Computed values

formula	system	functional	remark	mean coordination bond length ⟨In–O(carboxyl)⟩ [angstrom]	average In–OH bond length [angstrom]	d_avg(In–OH₂) [angstrom]	number of solute–outer water hydrogen bonds with the solute as donor	number of hydrogen bonds accepted from outer-sphere water molecules
[In(C3H7NO2)(OH)(H2O)4]2+ (solvent: water)	octahedral, singlet, ligand bound by 1 carboxyl O, protonated at amine N; ligand, in any protonation state: L-alaninate	B3LYP-D4/C-PCM with 12 explicit outer waters	a structure keeps a stray imaginary mode	2.188	2.107	2.223	9	2